DFT results

Compound & Symmetry & System & Theory & Total magnetic moment per atom [μ_B/atom] \\
\hline
Fe₇Si(1 0 0) surface & I4/mmm & 5.9 Å slab & DFT-PBEsol & 2.0 \\
Fe5CoPd2Pt2 & Pmm2 & - & DFT-PBEsol & 1.7 \\